Calculated properties

PW91 gives ordered W<sub>0.25</sub>Mo<sub>0.75</sub> (space group P4/mmm) a volume per atom of 16 Å^3/atom.